Bi migration by the vacancy mechanism in SiC (4H, on Si's site, paired with a vacancy of Si, charge +1, unpaired electrons: 2) was studied in RPA+ on r2SCAN's orbitals (remark: The program warned of lost_moment; this method missed its lab check), where its migration energy barrier Em within the (0 0 1) plane equals 6.94 eV. Cu hopping between interstitial positions in rutile germanium dioxide (space group P42/mnm) (+1 charge state) was studied in HSE06, where its ΔEm ([0 0 1] direction) equals 0.11 eV.